{"formula": "KScTi2O6", "sg": "Amm2", "xc": "LDA", "m_e* [m_e]": 4.84}
{"formula": "TiNbO4", "sg": "P-4m2", "case": "3 GPa", "xc": "PET-OMat-S (machine-learned potential)", "volume per atom [Å³ per atom]": 10.4}